DFT results

V5Se4S4 (space group C2/m) by r²SCAN => nearest neighbours (V–S) 2.39 Å, nearest neighbours (V–Se) 2.41 Å